Calculated properties

compound & space group & case & functional & remark & density of states N(E) averaged over approximately E_F ± 0.4 eV [states/eV per atom] \\
\hline
Cu4Zn3 & I4/mmm & Mg substituting for Zn (next to 6 Cu and 8 Zn), 1 in 15 & SG4 & - & 0.266 \\
orthorhombic Ag2SbSeTe2 & Cmc2_1 & - & r2SCAN-L & - & 0.677 \\
trigonal Si5Sn & P3m1 & neutral silicon on the tin site (site 2 of 2), supercell of 36 atoms & OFR2 & - & 0.083 \\
Sc2Ru3Sn & P-3m1 & - & r²SCAN & - & 0.713 \\
cubic Cr2Ti & Fd-3m & silicon on the titanium site, substituted fraction x = 1/8 & optB88-vdW & - & 0.710 \\
orthorhombic BiSSc2 & Pmmn & - & HSE06 & - & 0.402 \\
triclinic Au3Cu2Sn & P1 & - & PBEsol & doubtful: the cells may differ in a second way, such as a distortion that only some of them made, so their differences needn't come from the stated change & 0.322 \\
La2Pd3AlSi4 & P-4m2 & neutral La-on-Pd antisite (5-fold site), 30-atom cell & HISS & - & 0.307 \\
tetragonal Ge4IrRh3Y2 & P-4m2 & - & LDA & - & 0.489 \\
orthorhombic SiY3 & Pnma & neutral silicon-site vacancy, supercell of 32 atoms & HSE06 & - & 0.854 \\
trigonal PPd6Sb2 & P31m & neutral antimony on the palladium site (12-fold site), supercell of 27 atoms & r2SCAN+rVV10 & - & 0.403 \\
CaCu2O3 & Pmmn & K substituting for Ca, 1 in 8 & LDA & - & 0.271 \\
tetragonal CaLa2Zn & P4/mmm & neutral interstitial nitrogen atom, supercell of 32 atoms & PBEsol & - & 1.113 \\
rhombohedral NiTa2V3 & R-3m & neutral tantalum on the vanadium site, supercell of 24 atoms & HISS & - & 0.741 \\
hexagonal Ga4Pt6Sr & P-6m2 & neutral gallium-site vacancy (9-fold site), supercell of 33 atoms & PBEsol & - & 0.298 \\
trigonal CNNb2 & P3m1 & - & r²SCAN & - & 0.380 \\